First-principles data

compound & case & method & remark & Arrhenius activation energy of molecular desorption at 250 °C [eV] & base-10 logarithm of the rate constant for desorption of the intact molecule in s⁻¹ at 150 °C & base-10 logarithm of the rate constant for desorption of the intact molecule in s⁻¹ at 250 °C & base-10 logarithm of the rate constant for desorption of the intact molecule in s⁻¹ at 350 °C \\
\hline
HfO$_2$($\bar{1}$11) (monoclinic, hydroxylated, terminal OH 2.3/nm², bridging OH 2.3/nm²) & HfCl4 adsorbed on a full inhibitor layer of aniline (bound by aniline + OH* → C6H6N* + H2O; 4.6 per nm²), less one molecule per cell,, 1.31 nm² cell & transition-state theory on HSE06-D3(BJ)//r2SCAN+rVV10 & not checked against measurements; with estimated vibrations & 0.70 & 10.1 & 11.7 & 12.8 \\